First-principles data

tetragonal BaNPd in P4_2/mmc, tetragonal, neutral point defect V_N, 24-atom cell, μi = μi(pure element) by PET-OMAD-S (machine-learned potential) → formation energy E_f 1.4 eV
AgCu2Al2 in P4/mbm by r²SCAN → electronic density of states near the Fermi level (within about 0.4 eV) 0.236 states/eV per atom
triclinic CuO8P2Zn2 in P-1, triclinic by vdW-DF-C09 → calculated bandgap 0.6 eV
tetragonal Al2Co3Ni in P4/mmm, tetragonal by HSE → calculated bandgap 0.0 eV
trigonal Ge7Si4Sn5 in P3m1, trigonal, point defect Pb_Sn (next to 3 Si and 1 Sn), substitution level 1/15 by r²SCAN → lattice constant a 4.165 Å, unit-cell edge length c 27.48 Å, ⟨dNN⟩ (dopant site, 4-fold coordination) 2.683 Å, change in average atomic volume 0.387 %
Pb4Cd3S3Se4 in Cm by r²SCAN → formation energy -0.6 eV per atom
(001) monoclinic AuCsSSe2 surface in C2/c, monoclinic, 14.1 Å slab by sX-LDA → calculated bandgap 2.2 eV
cubic IrSn2 in Fm-3m, cubic, vanadium replacing Sn, substitution level 1/16 by PET-OMat-S (machine-learned potential) → energy of substitution 0.3 eV